pristine (001) facet of C54-type TiSi2, F atom (bonded to C; F-C 1.30 Å) of intact adsorbed hexafluorobutadiene, coverage 0.64 per nm² / PBEsol ΔSCF on r2SCAN+rVV10 geometries (remark: its lab check passed, but had no case like this; the thin slab distorts; the surface is metastable, as it has a lower form; at best metastable, as a reacted form is lower; a charge-transfer final state, so the main line may lie higher) / F 1s binding energy (referenced to the Fermi level, calibrated to one measured line): 688.99 eV
bare tungsten(110) versus amorphous SiO2, OH coverage 4.1 nm⁻², initial uptake of dichlorobis(cyclopentadienyl)hafnium after the inhibitor aniline (100 Pa; a full layer wherever it stays), precursor at 10 Pa / transition-state theory on optB88-vdW//r2SCAN+rVV10 (no better than guessing on published processes) (remark: r2SCAN+rVV10 missed its lab check on sticking probabilities; first steps on ideal surfaces, not a film's selectivity; one patch of a glass that a learned potential made; the limits are for a further step that takes 1 s or no time; the reference surface relaxed to a lower form; the slab has a lower form; this approach missed its lab check on selectivity; uptake on SiO2 may be too low; uptake on W(110) may be too high) / lower limit of the common logarithm of the W(110)-to-SiO2 uptake-rate ratio at 150 °C: -0.6 / upper limit of the log10 uptake-rate ratio W(110)/SiO2 at 150 °C: 0.5
the gas-phase dissociation PdH2 → PdH + H / r2SCAN-D4//ωB97X-D3(BJ) (remark: not checked against measurements; a species has a lower, rearranged form) / dissociation energy at 0 K: 1.35 eV
amorphous InGaZnO4 of low density (5.24 g/cm³), O atom (bonded to 1 In, 1 Ga and 1 Zn; 3.68 Å from the defect) at interstitial H (charge -1; as H on metal; nearest metals In at 1.8 Å, Zn at 2.7 Å, Zn at 2.7 Å, Ga at 2.9 Å and Ga at 3.3 Å) / LAK on r2SCAN geometries (remark: such values missed their lab check; a learned potential made the glass; usually not the lowest form at this charge) / ¹⁷O quadrupolar coupling constant C_Q: 5.05 MHz
reaction [VO(OH)3] + C2H4O2 ⇌ [VO(C2H3O2)(OH)2(H2O)] in aqueous solution, ligand, in any protonation state: acetate / LC-ωPBE-D3(BJ)/SMD//B3LYP-D4 with no outer waters (remark: not checked against measurements, and ωB97M-V/SMD's mean absolute error on binding constants is 8.1 log units) / log10 equilibrium constant (25 °C): -4.7
H solute at the (10-12)[1-210] STGB in hcp Ru, interstitial, 5.84 solute atoms per nm² / DFT-r2SCAN / shortest H-Ru contact: 1.91 Å / QTAIM (Bader) atomic charge of the H solute: -0.23 e / segregation-induced normal expansion of the grain boundary, relative to the undecorated boundary: 0.08 Å
baddeleyite-type HfO2, N substitutional on O, in its lowest form at each charge / DFT-r2SCAN (remark: the supercell may bias an open shell's anisotropy; not checked against measurements) / lowest eigenvalue of the elastic dipole tensor in charge state +4, with the Fermi level at the VBM (positive for lattice expansion): 3.0 eV / intermediate principal value of the elastic dipole tensor (positive = expansive) for charge state +4, Fermi level at the VBM: 13.5 eV / largest elastic dipole eigenvalue at charge +4, Fermi energy at the valence-band maximum (positive if the lattice expands): 17.5 eV
clean molybdenum (110) surface, bis(acetylacetonato)dioxomolybdenum adsorbed on a full inhibitor layer of acetylacetone (enol) (bound by Hacac → C5H7O2* + ½ H2; 3.3 per nm²), 1.54 nm² cell / transition-state theory on r2SCAN+rVV10 (remark: not checked against measurements; with estimated vibrations) / k_B T² d ln k_des/dT for molecular desorption at 250 °C: 0.78 eV / log10 of the prefactor of molecular desorption in s⁻¹ at 250 °C: 18.6 / common logarithm of k_des in s⁻¹ for the molecularly adsorbed species leaving intact at 150 °C: 9.3 / common logarithm of k_des in s⁻¹ for the molecularly adsorbed species leaving intact at 250 °C: 11.1 / common logarithm of k_des in s⁻¹ for the molecularly adsorbed species leaving intact at 350 °C: 12.3